crystal, symmetry, theory, result
YPd2Ge2 (yttrium palladium germanide), I4/mmm, r2SCAN, average Bader volume of Y 16.1 Å^3; average Bader volume of Pd 19.2 Å^3; average Bader volume of Ge 18.2 Å^3
Lu2Pd2Pb, P4/mbm, r2SCAN, "ε″ (interband, 3 eV) 12; ε″ (interband, 5 eV) 6.3"
LuNbOs2 intermetallic, P4/mmm, r2SCAN, bare conduction-electron plasma energy Ep 4.03 eV; minimum Drude plasma frequency over polarization directions 3.74 eV; lowest volume plasmon energy Ep 14.55 eV; percentage of solar radiation absorbed by an opaque slab 46 %; light transmittance τv of a 10 nm layer 13 %; energy width ΔE of the hyperbolic window 0.00 eV
rock-salt TiN, -, r2SCAN, Ti 3d PDOS at EF (states/eV/Ti atom) 0.69; N 2p PDOS at EF (states/eV/N atom) 0.10
TlYBi2O6 (thallium yttrium bismuth oxide), R3, r2SCAN, ΔEf -1.76 eV/atom
CoSc2SnO6 (cobalt scandium tin oxide), R3, r2SCAN+U, in-plane electron effective mass m*ab 0.57 mₑ; me* along c 0.68 mₑ
HfV5Ga6, Cmmm, r2SCAN, worst-axis ρ0λ 36.5 ×10⁻¹⁶ Ω m²
Ag2HgBr3Cl, Cm, r2SCAN+rVV10, silver 4d occupation number per atom 9.9; VBM-referenced center of mass of the occupied Ag 4d partial DOS -2.35 eV; mercury 5d occupation number per atom 10; VBM-referenced center of mass of the occupied Hg 5d partial DOS -6.38 eV; bromine 4p occupation number per atom 5.5; VBM-referenced center of mass of the occupied Br 4p partial DOS -2.62 eV
A-site-ordered perovskite CaCu3Mn4O12, -, r2SCAN+U, Pugh's ductility index (B/G) 1.67; speed of sound (longitudinal) 8.33 km/s; transverse sound velocity 4.81 km/s; Debye sound velocity vD 5.34 km/s; Debye temp. 755 K; minimum lattice thermal conductivity 2.3 W/m-K
Mg4In5Bi intermetallic, Pmmm, r2SCAN, average Bader volume of Mg 9.0 Å^3; average Bader volume of In 35.1 Å^3; average Bader volume of Bi 31.6 Å^3
LaPd4CuSn2, R-3m, r2SCAN, volume 19.1 Å^3/atom
Sr2Ir4InSn3, P-4m2, r2SCAN, average Bader volume of Sr 18.4 Å^3; average Bader volume of Ir 26.5 Å^3; average Bader volume of In 18.8 Å^3; average Bader volume of Sn 20.1 Å^3
Na2Ba6Mn2Ta2O17, P-3m1, r2SCAN + SOC, magnetocrystalline anisotropy constant -0.018 MJ/m³; anisotropy energy E_ani -0.025 meV per magnetic atom; spin contribution to the magnetization 0.11 T
Tl2WBr4Cl2, C2/m, r2SCAN+U+rVV10, TN 6.4 K; mean-field transition temperature TMF 11 K; asymptotic Curie temperature -23 K; magnon bandwidth W 4.4 meV; fastest spin-wave speed 3.6 km/s; spin-wave velocity along the slowest direction 0.72 km/s
Sc5Pd4Zn intermetallic, P4/mmm, r2SCAN, Sc 3d PDOS at EF (states/eV/Sc atom) 0.79; Pd 4d PDOS at EF (states/eV/Pd atom) 0.24; Zn 3d PDOS at EF (states/eV/Zn atom) 0.015
WNiIr2 intermetallic, Pmmm, r2SCAN, magnetization 0.095 T; spin polarization at EF -30 %
KAu3Sn3, Pmmn, r2SCAN, energy width ΔE of the hyperbolic window 0.00 eV; average interband ε₂ between 800 and 2500 nm 44
Cr2Pu3N6 (chromium plutonium nitride), I4/mmm, r2SCAN, "nitrogen 2p occupation number per atom 3.9; nitrogen 2p band centre (filled states only, Fermi level at zero) -3.89 eV"
SrMn3(AsO4)3, Imma, r2SCAN+U, average Bader volume of Sr 18.0 Å^3; average Bader volume of Mn 9.4 Å^3; average Bader volume of As 7.7 Å^3; average Bader volume of O 15.2 Å^3
MgMn5FeO12 (magnesium manganese iron oxide), P1, HSE06, computed Eg 2.39 eV
Pb2YSbO6, C2/m, r2SCAN shifted to the HSE06 gap + SOC, refractive index in the long-wavelength limit 2.29; clamped-ion dielectric permittivity ε(∞) 5.25; refractive index at a wavelength of 589 nm 2.39; long-wavelength birefringence 0.015; birefringence at 589 nm 0.019; Abbe number 17
Sr3Cu9Ga2 intermetallic, Immm, r2SCAN, reflectance at a wavelength of 450 nm 52 %; reflectance at a wavelength of 550 nm 58 %; reflectance at a wavelength of 633 nm 65 %; reflectance at a wavelength of 650 nm 66 %
CeAgGe (cerium silver germanide), P63mc, r2SCAN, computed minimum direct band gap 0.34 eV
Cs2CoBr4Cl2, Immm, r2SCAN+U+rVV10, optical absorption per unit volume of a small spherical particle in water between 400 and 700 nm 7.2 μm²/μm³; optical absorption per unit volume of a small spherical particle in water between 700 and 1350 nm 19 μm²/μm³
KTlWS4 (potassium thallium tungsten sulfide), P21/m, r2SCAN+rVV10, effective mass of electrons 1.10 mₑ
CrSe3 (chromium selenide), P21/m, r2SCAN+rVV10, Pugh's ductility index (B/G) 2.22; speed of sound (longitudinal) 2.84 km/s; transverse sound velocity 1.51 km/s; Debye sound velocity vD 1.68 km/s; Debye temp. 177 K; minimum lattice thermal conductivity 0.41 W/m-K
TaV5Mo6 intermetallic, Immm, r2SCAN, optical absorption per unit volume of a small spherical particle in water between 400 and 700 nm 10 μm²/μm³; optical absorption per unit volume of a small spherical particle in water between 700 and 1350 nm 4.1 μm²/μm³
Rb3AsO3, P213, r2SCAN, splitting of the top two valence bands 0.00 eV
FrGdZnS3 (francium gadolinium zinc sulfide), Cmcm, r2SCAN+rVV10, TN 4.1 K; mean-field transition temperature TMF 10 K; asymptotic Curie temperature -9.9 K; magnon bandwidth W 0.74 meV; fastest spin-wave speed 0.40 km/s
ZnSc2Te4 (zinc scandium telluride), Fd-3m, r2SCAN+rVV10, "tellurium 5p occupation number per atom 4.8; tellurium 5p band centre (filled states only, Fermi level at zero) -2.46 eV"
Sr2PdIn6, P-3m1, r2SCAN, Sr 4d PDOS at EF (states/eV/Sr atom) 0.48; Pd 4d PDOS at EF (states/eV/Pd atom) 0.29; In 5s PDOS at EF (states/eV/In atom) 0.081; In 5p PDOS at EF (states/eV/In atom) 0.39
LiAgAl2Te4 (lithium silver aluminum telluride), I-4, r2SCAN + SOC, r2SCAN gap with SOC 2.24 eV